Compound, Case, Method, Remark, Charge state stable throughout the band gap of Si0.5Ge0.5 [e]
O vacancy near the interface of SiO2 on Si0.5Ge0.5(001) at the in-plane lattice constant of Si, "interface 1, depth 4.2 Å into a-SiO2, 2 silicon neighbors", TASK, one site in one model; shallow levels aren't counted, 0.00